Simulation summary

Crystal & Space group & Functional & States at the Fermi level per eV per atom of its element (Ti 3d) & States at the Fermi level per eV per atom of its element (Mo 4d) & States at the Fermi level per eV per atom of its element (Ge 4s) & States at the Fermi level per eV per atom of its element (Ge 4p) \\
\hline
Ti2MoGe2 & P4/mbm, no. 127 & r2SCAN meta-GGA & 0.44 & 0.53 & 0.004 & 0.066 \\